{"compound": "alpha-dirhodium trioxide", "method": "r2SCAN+SOC", "r2SCAN band gap with spin-orbit coupling [eV]": 0.98, "expt.": "band gap 1.4 eV (I)"}
{"compound": "CsHgNbCl6", "space_group": "P312, trigonal", "method": "r2SCAN+SOC", "r2SCAN band gap with spin-orbit coupling [eV]": 1.24}
{"compound": "MgInAlO4", "space_group": "P4_122, tetragonal", "method": "r2SCAN+SOC", "r2SCAN band gap with spin-orbit coupling [eV]": 3.59}
{"compound": "C9H12N4S", "space_group": "P-1, triclinic", "method": "r2SCAN+SOC", "r2SCAN band gap with spin-orbit coupling [eV]": 2.34}
{"compound": "Rb2Be(SO4)2·2H2O", "space_group": "P2_1/c, monoclinic", "method": "r2SCAN+SOC", "r2SCAN band gap with spin-orbit coupling [eV]": 5.84}
{"compound": "C3H4N2OS", "space_group": "P2_1/c, monoclinic", "method": "r2SCAN+SOC", "r2SCAN band gap with spin-orbit coupling [eV]": 3.92}
{"compound": "CuGaTe4Cl4", "space_group": "P2_1/c, monoclinic", "method": "r2SCAN+SOC", "r2SCAN band gap with spin-orbit coupling [eV]": 0.97}
{"compound": "Hf2TiNi4Sb4", "space_group": "I-42m, tetragonal", "method": "r2SCAN+SOC", "r2SCAN band gap with spin-orbit coupling [eV]": 0.66}
{"compound": "Fr2LiF3", "space_group": "C2/m, monoclinic", "method": "r2SCAN+SOC", "r2SCAN band gap with spin-orbit coupling [eV]": 5.83}
{"compound": "Rb3Sr2SbO6", "space_group": "C2/m, monoclinic", "method": "r2SCAN+SOC", "r2SCAN band gap with spin-orbit coupling [eV]": 2.90}
{"compound": "PbMgSi2O6", "space_group": "C2/c, monoclinic", "method": "r2SCAN+SOC", "r2SCAN band gap with spin-orbit coupling [eV]": 4.02}
{"compound": "Ba2ScInSe5", "space_group": "Cmc2_1, orthorhombic", "method": "r2SCAN+SOC", "r2SCAN band gap with spin-orbit coupling [eV]": 1.66}